Within r²SCAN, a H1 In1 K1 Sb1(11-20) slab [R3m] (9.1 Å film) is found to have a conduction band minimum below the vacuum level of 2.73 eV.

Within GGA-PBEsol, the (100) surface of CsAg3Se2 [C2/m] (7.6 Å film) is found to have a γ_surf of 0.42 J m⁻².

Within r²SCAN, an In2 O3(001) slab [C2/m] (19.8 Å film) is found to have a γ_surf of 0.97 J m⁻².

Al3 Co1 Cu1 Hf3 Rh1 [P-6] was studied in r²SCAN, where its lattice constant a equals 7.097 Å and its cell parameter along the c axis equals 3.301 Å.

As measured, bulk Ag1 Al1 Se2 (chalcopyrite, I-42d) has a band gap of 2.55 eV. Within HSE, an Ag1 Al1 Se2(11-20) slab [P3m1] (7.4 Å film) (remark: doubtful: the cells may differ in a second way, such as a distortion that only some of them made, so their differences needn't come from the stated change) is found to have a calculated band gap of 3.09 eV.

Within GGA-PBEsol, a Ga1 Rh1 Ti1 V1(110) slab [F-43m] (6.5 Å film) is found to have a WF of 4.52 eV.

Within HSE12, the (100) surface of SrMgAu5 [I-4m2] (10.7 Å film) is found to have a WF of 4.24 eV.

Al1 Cd1 Mn2 Ni12 [I4/mmm] was studied in GGA-PBEsol, where its D(E) averaged from about 0.4 eV below to about 0.4 eV above EF equals 1.159 states/eV per atom, its spin polarisation of the electronic states near the Fermi level equals -3.52 %, its largest atomic spin magnetic moment equals 3.006 μ_B and its alloy formation enthalpy from the P4/mmm parent compounds MnNi6Cd and MnNi6Al equals 2.316 meV atom⁻¹.

Within r²SCAN, Ir4 Ru1 [I4/m] is found to have a lattice constant a of 6.056 Å, a cell parameter along the c axis of 3.831 Å, a density of 20.56 g/cm³, a mean nearest-neighbour (NN) spacing of 2.697 Å and a closest atom–atom distance of 2.695 Å.

a Ba1 Li1 P1(11-20) slab [P-6m2] (17.5 Å film) was studied in DFT-LDA, where its conduction band minimum below the vacuum level equals 2.41 eV.

Within TM, an Al3 Au1 Y4(110) slab [P4/mmm] (7.6 Å film) is found to have a WF of 3.67 eV.

A neutral Y vacancy in YScB4 [P6/mmm] (24-atom cell) was studied in r2SCAN+rVV10, where its D(E) averaged from about 0.4 eV below to about 0.4 eV above EF equals 0.242 states/eV per atom.

a Pt2 Th1(100) slab [I4/mmm] (4.1 Å film) was studied in PET-OMat-S (machine-learned potential), where its γ_surf equals 1.34 J m⁻².

Within GGA-PBEsol, Ba2Lu2CuAgS6 [Amm2] is found to have a hole effective mass (harmonic mean over directions) of 0.573 m_0, a median optical transition energy of 5.186 eV and an alloy formation enthalpy from the Cmcm parent compounds BaLuCuS3 and BaLuAgS3 of 1.576 meV atom⁻¹.

Within r²SCAN, a slab cut parallel to the (110) plane of C3 Hf4 N1 (about 11 Å thick ({100} on the underlying cubic axes)) is found to have a D(E) averaged from about 0.2 eV below to about 0.2 eV above EF of 0.147 states/eV per atom.

Within r²SCAN, the (10-11) surface of Y2N [R-3m] (8.9 Å film) is found to have a D(E) averaged from about 0.2 eV below to about 0.2 eV above EF of 0.936 states/eV per atom.

Within r2SCAN+SOC, a neutral scandium vacancy (next to 4 In and 8 Sc) in Ga1 In1 Sc6 [P4/mmm] (32-atom cell, from the pure elements) is found to have an E_f of 1.38 eV.

Within PBEsol+DMFT, δ-Al3Ni2 is found to have a maximum PM-phase persistent d-shell moment of 0.024 μ_B, a largest instantaneous d-shell magnetic moment of 0.937 μ_B and a quasiparticle mass enhancement of 1.101.

Experiment gives B1 V1 (Cmcm) a band gap of 0 eV (metallic, no gap). Within SCAN+rVV10, B1 V1 [Pnma] (remark: doubtful: the cell isn't fully relaxed) is found to have a calculated band gap of 0.00 eV.

Neutral selenium on the tellurium site (site 3 of 4) in Ge7 S1 Se2 Te4 [Cm] (42-atom cell, from the pure elements) was studied in HSE (remark: doubtful: it includes the strain energy of another functional's geometry), where its E_f equals -0.20 eV.

Within PBEsol+D3(BJ), selenium-site iodine (site 4 of 4) in Ga2 In1 Se2 Te1 [P1] (1 in 12) (remark: doubtful: it includes the strain energy of another functional's geometry) is found to have a substitutional energy of 0.71 eV.

Chromium-site iron (next to 3 Al and 9 Cr) in Al8 Cr5 [R3m] (1 in 10) was studied in HLE17, where its D(E) averaged from about 0.4 eV below to about 0.4 eV above EF equals 0.611 states/eV per atom, its spin polarisation of the electronic states near the Fermi level equals 14.56 %, its cell spin magnetic moment equals 28.22 μ_B and its largest atomic spin magnetic moment equals 3.212 μ_B.

an Al1 Nb1 Ti1 W1(110) slab [P4mm] (11.5 Å film) was studied in HSE, where its calculated band gap equals 0.00 eV.

Al1 N3 Ti4 [P63/mmc] was studied in r²SCAN, where its ΔEf equals -1.65 eV atom⁻¹.

Within GGA-PBEsol, Mg5 Y3 [Cmmm] is found to have a D(E) averaged from about 0.4 eV below to about 0.4 eV above EF of 0.845 states/eV per atom.

Within HSE, Ru substituting for Zr in 1T-ZrTe2 [P-3m1] (1 in 9) is found to have a D(E) averaged from about 0.4 eV below to about 0.4 eV above EF of 0.233 states/eV per atom.

Ir6 Ni1 Pd1 Pt4 [P-1] was studied in SevenNet-l3i5 (machine-learned potential), where its ΔEf equals 0.02 eV atom⁻¹.

Within HSE, neutral interstitial oxygen in Al1 Ga4 Mn1 [I4/mcm] (24-atom cell) (remark: doubtful) is found to have a cell spin magnetic moment of 9.646 μ_B.

Within GGA-PBEsol, a slab cut parallel to the (001) plane of Cr1 Eu1 O3 (about 8 Å thick, with S for the outermost O) is found to have a mean nearest-neighbour (NN) spacing of 2.034 Å, a distance between the outermost atomic planes of 8.596 Å and a nearest-neighbour separation between a substitutional atom and the host film of 2.201 Å.

Within MACE-MPA-0+D3(BJ) (machine-learned potential), a neutral sulfur vacancy (site 4 of 5) in Cd7 Hg1 S7 Se1 [Cm] (32-atom cell, from the pure elements) is found to have an E_f of 2.71 eV.

Within r²SCAN, Cu1 N1 O3 [R-3c] is found to have a median optical transition energy of 1.433 eV.

Within GGA-PBEsol, Ge6 S2 Se1 Sn4 Te7 [Pm] is found to have a mean bond length at the Se site for 3-fold coordination of 2.716 Å and a mean bond length at the Te site for 3-fold coordination of 2.891 Å.